Calculated properties

Crystal & Method & Remark & Result \\
\hline
the gas-phase reaction HfEt(OMe)3 → HfH(OMe)3 + C2H4 & transition-state theory on CCSD(T)//PBE0-D3(BJ) & not checked against measurements & log10 of the HPL rate constant k∞ in s⁻¹ at 300 °C -1.5; log10 of the HPL rate constant k∞ in s⁻¹ at 400 °C 0.6 \\
the gas-phase protolysis WCl6 + CH3CH2OH → W(CH3CH2O)Cl5 + HCl & ωB97M-V//ωB97X-D3(BJ) (ωB97X-V for some structures) & this method missed its lab check on activation energies; part of the path wasn't followed, so the barrier may be higher & ΔH‡(298 K) relative to separated reactants on the singlet surface 56.2 kJ/mol \\